DFT results

Compound & Symmetry & Case & Method & Result \\
\hline
chalcopyrite ZnGeP2 & I-42d & (110) surface, 7.7 Å film & GGA-PBEsol & avg. NN distance rNN 2.301 Å; vertical distance between the film's topmost and bottommost nuclei 6.437 Å; smallest interatomic separation 2.236 Å \\
TiCoSi(001) surface & Pnma & 10.4 Å film & GGA-PBE & avg. NN distance rNN 2.363 Å; vertical distance between the film's topmost and bottommost nuclei 8.990 Å; smallest interatomic separation 2.241 Å \\
rammelsbergite (nickel diarsenide) & Pnnm & (010) face, 8.6 Å film & GGA-PBEsol & avg. NN distance rNN 2.303 Å; vertical distance between the film's topmost and bottommost nuclei 7.268 Å; smallest interatomic separation 2.265 Å \\
alpha-cristobalite silica(100) surface & P41212 & 7.6 Å film & GGA-PBEsol & avg. NN distance rNN 1.633 Å; vertical distance between the film's topmost and bottommost nuclei 4.602 Å; smallest interatomic separation 1.627 Å \\
RuP & Pnma & (100) surface, 8.2 Å film & GGA-PBEsol & avg. NN distance rNN 2.312 Å; vertical distance between the film's topmost and bottommost nuclei 7.335 Å; smallest interatomic separation 2.276 Å \\
HfTiSi2(010) surface & Pmc21 & 10.2 Å film & GGA-PBEsol & avg. NN distance rNN 2.495 Å; vertical distance between the film's topmost and bottommost nuclei 9.254 Å; smallest interatomic separation 2.371 Å \\
rock-salt cadmium sulfide(001) surface & Fm-3m & 8.1 Å film & DFT-LDA & avg. NN distance rNN 2.625 Å; vertical distance between the film's topmost and bottommost nuclei 5.401 Å; smallest interatomic separation 2.581 Å \\
TiTaSi2(11-20) surface & R-3m & 3.6 Å film & GGA-PBE & avg. NN distance rNN 2.449 Å; vertical distance between the film's topmost and bottommost nuclei 2.380 Å; smallest interatomic separation 2.446 Å \\
c-boron nitride(110) surface & - & 5.1 Å film & GGA-PBE & avg. NN distance rNN 1.487 Å; vertical distance between the film's topmost and bottommost nuclei 3.823 Å; smallest interatomic separation 1.461 Å \\
Nb3Sn & - & (111) film, about 7 Å thick, with Ga for the outermost Sn & GGA-PBEsol & avg. NN distance rNN 2.835 Å; geometric thickness (center to center of the outermost atoms) 5.061 Å; substituent–host nearest-neighbor distance in the film 2.962 Å \\
AgCuAl2(100) surface & Imm2 & 7.3 Å film & GGA-PBE & avg. NN distance rNN 2.589 Å; vertical distance between the film's topmost and bottommost nuclei 5.848 Å; smallest interatomic separation 2.482 Å \\
Ti2CoCu & P21/m & (010) surface, 9.0 Å film & DFT-LDA & avg. NN distance rNN 2.334 Å; vertical distance between the film's topmost and bottommost nuclei 7.546 Å; smallest interatomic separation 2.214 Å \\